Computed values

Q: What does DFT (r2SCAN) give for CsSc4FeOsTe2 [P4/mmm]?
A: The volumetric mass density is 5.59 g/cc, the ΔE vs. competing phases is 43 meV/atom and the cohesive energy is 4.59 eV/atom.